DFT results

β-Ga2O3, silicon incorporated on the gallium sublattice next to a vacant gallium site (Si_Ga–Va_Ga), charge -1, spin 1/2, on the Ga site with 4 O at a mean 1.84 Å and the Ga site with 4 O at a mean 1.84 Å, about Cs symmetry, nucleus: Ga with 4 O at 1.84 Å, 4.24 Å from the atom with the most spin by DD-PBE0 on HSE06 geometries (remark: this charge is never the stable one) -> nuclear quadrupole coupling constant (NQCC) of gallium-69 18.1 MHz, Voronoi atomic spin population ρ 0.004 electrons
CCHCHCCHC* dissociation into CCHCHC* and CHC* on Rh(111) by r²SCAN+rVV10//rev-vdW-DF2 (remark: the same calculation in rev-vdW-DF2 missed its lab check; the slab's lower magnetic state isn't used) -> Ea from the adsorbed reactant 1.47 eV
InGaZnO4 (P2/m, No. 10), Ga-site Tc, Ga and Zn ordered in rows, charge +3, spin 1/2, about Cs symmetry, nucleus: O with 1 Tc at 1.84 Å and 3 In at 2.34 to 2.38 Å, 1.84 Å from the atom with the most spin by PBEsol on HSE06 geometries -> isotropic hyperfine parameter a for ¹⁷O -1.40 MHz, A_dip(¹⁷O) (A∥ = A_iso + 2A_dip) -14.1 MHz, nuclear quadrupole coupling constant of ¹⁷O 2.31 MHz, Voronoi atomic spin population ρ 0.086 electrons
interstitial O2 molecule in amorphous In-Ga-Zn oxide (In:Ga:Zn = 1:1:4) by HSE06 hybrid DFT (remark: a learned potential made the glass; not checked against measurements, and a related check on crystals missed) -> standard deviation over sites beside voids of the effective correlation energy U 0.32 eV
gas-phase DEA channel AlCl3(OH2) + e⁻ → AlCl2(OH2)⁻ (as loosely bound fragments) + Cl by r²SCAN-D4//ωB97X-D3(BJ) (remark: not checked against measurements) -> 0 K thermochemical threshold energy 3.46 eV
α-quartz SiO2 (P3221), F on O's site next to interstitial H, charge -1, spin 1/2, about C1 symmetry, nucleus: Si with 3 O at 1.64 to 1.66 Å, 1 H at 1.82 Å and 1 Si at 2.58 Å, with the most spin by DD-PBE0 on HSE06 geometries (remark: this charge is never the stable one) -> Voronoi atomic spin population ρ 0.407 electrons
Co native oxide surface model: wurtzite CoO(0001), 5.7 OH/nm², all bridging, reaction OH* + aniline → NHPh* + H2O, surface cell area 1.40 nm², p = 10 Pa by transition-state theory on r²SCAN+rVV10 (remark: this method missed its lab check on sticking probabilities; includes a rearrangement of the surface) -> kB T² d ln k/dT for the reaction from the adsorbed state at 250 °C 0.60 eV, log10 of the frequency factor for reaction of the adsorbed molecule in s⁻¹ at 250 °C 12.7, log10 of the rate constant from the adsorbed state in s⁻¹ at 250 °C 7.0
SiF3I adsorbed on the Si-terminated (10-11) surface of hexagonal MoSi2 by optB88-vdW//rev-vdW-DF2 (remark: the same calculation in rev-vdW-DF2 missed its lab check) -> chemisorption or physisorption energy (negative if bound) -0.44 eV, formation energy referenced to gas-phase HF, SiH4, HI and H2 -5.04 eV